In$_{2}$BaSi$_{2}$ (Cmcm)
functional: r2SCAN meta-GGA
remark: metallic, and in good metals electrons carry most of the heat
K/μ: 1.90
longitudinal sound velocity: 4.07 km/s
transverse sound velocity: 2.27 km/s
Debye velocity: 2.52 km/s
Debye temp.: 249 K
κ$_{ph}$,min: 0.53 W/m·K